DFT results

With DFT (PBE), we obtain for rock-salt GaP (space group Fm-3m) an E_form of -0.02 eV/atom. When GaP (zincblende, F-43m) is measured, the formation enthalpy is -100.2 kJ/mol, or -0.5193 eV/atom (298 K). Calculations on Al5BP6 (space group Cm) with DFT (PBEsol) yield an E_form of -0.47 eV/atom. Calculations on KBaI2Br (space group P4/mmm) with AM05 yield an E_form of -1.73 eV/atom. With DFT (PBE), we obtain for MnZn4S5 (space group P3m1) (P3m1 ordering, 20% unlike pairs) an E_form of -0.75 eV/atom. With DFT (PBE), we obtain for HfGe2NbO8 (space group C222) an E_form of -2.24 eV/atom. With vdW-DF-cx, we obtain for GeSnSeTe (space group P4/mmm) an E_form of -0.30 eV/atom. With DFT (PBE), we obtain for LaMnSi3 (space group P6_3/mmc) an E_form of -0.51 eV/atom. Calculations on ordered Mg0.5Hg0.5Se (space group R3m) with r2SCAN meta-GGA (remark: doubtful: it includes the strain energy of another functional's geometry) yield an E_form of -0.83 eV/atom.